Simulation summary

InScO$_3$ (P6$_3$/mmc) (under 1.5 GPa) was studied in PBEsol, where its change in volume equals -0.887 %.